Ta3Te2 [I4/mmm] by LDA -> formation energy per atom -0.3 eV per atom
Mg₂CdSeS₂ [Cmc2₁], sulfur-site arsenic (AsS) by the study of a defect (r²SCAN+rVV10, against HSE06's band edges) -> mid-gap defect formation energy in the most favourable chemical-potential limit 1.61 eV
monoclinic RbTaO3 [C2/m] by HSE06, on the structure from r²SCAN, of the electrons alone, at long wavelengths -> refractive index from the HSE06 hybrid functional 1.819, optical birefringence from the HSE06 hybrid functional 0.128
Sc₅ZrC₄ [C2/m] by r2SCAN -> maximum local magnetic moment 0.09 Bohr magnetons, saturation magnetization 0.08 T, absolute value of the spin polarization at EF 33 %